Computed values

LDA predicts that CsRbTe (space group F-43m) has a hole effective mass m_h* harmonically averaged over directions of 1.989 mₑ.
r²SCAN gives Cs2SeI4 (space group I4/mmm, tetragonal) (+3% biaxial strain in the (001) plane) a strain along the (001) plane normal of -2.451 %.
r²SCAN50 predicts that ordered PbSe0.25Te0.75 (space group Cmmm, orthorhombic) has a calculated band gap E_g of 2.49 eV.
HSE06 gives PtMgSrGe2 (space group I-4m2, tetragonal) (remark: without LO-TO splitting) a top zone-centre optical mode of 288 1/cm.
HSE06 predicts that MnK2Cl4Br2 (space group I4/mmm, tetragonal) (+2.4% biaxial strain in the (001) plane) (remark: without LO-TO splitting) has a top zone-centre optical mode of 355 1/cm.
PBEsol+DMFT gives Hf4RhZn (space group P4/mmm) a largest persistent d-electron local moment in the paramagnet of 0.071 Bohr magnetons, a largest equal-time local magnetic moment of any d shell of 1.221 Bohr magnetons and a quasiparticle mass enhancement factor m*/m_b of 1.022.
MS0 predicts that Ti6N (space group P-31m) has a calculated band gap E_g of 0.00 eV.
r²SCAN+D3(BJ) gives MgVAsO2F8 (space group Cm) a lowest ω_opt(Γ) (< 0 if imaginary) of 37.47 1/cm.
optB88-vdW predicts that Al2Au2SeS3 (space group C2, monoclinic) has a calculated lowest direct bandgap of 1.621 eV.
r²SCAN gives Ba2AgAuO4 (space group C2/m) (+1.12% shear strain between [100] and [001]) a lowest ω_opt(Γ) (< 0 if imaginary) of 40.80 1/cm.
MN12-SX gives HfSiC2 (space group P3m1) (-1% uniaxial strain along [0001]) a calculated band gap E_g of 2.17 eV.
AM05 predicts that Al4AuPdY2 (space group Amm2, orthorhombic) has a density of states within about 0.2 eV of the Fermi energy of 0.263 states/eV per atom.
LDA (VWN) predicts that MgBa3Te4 (space group Pm-3m, cubic) (remark: doubtful: it includes the strain energy of another functional's geometry) has a BaTe–MgTe mixing energy (Fm-3m endmembers as reference) of 146.7 meV atom⁻¹.
WC predicts that AlGa2B3N2Sb4 (space group Cm, monoclinic) (on the lattice of Ga2AlB3N2As4) has a density of states within about 0.4 eV of the Fermi energy of 0.312 states/eV per atom.
PET-OMat-S (machine-learned potential) predicts that ordered SrS0.5Se0.5 (space group P4/mmm, tetragonal) has a mean atomic volume of 29.6 Å^3/atom.
r²SCAN predicts that Al4IrPdLa2 (space group Amm2, orthorhombic) has a lowest ω_opt(Γ) (< 0 if imaginary) of 69.34 1/cm.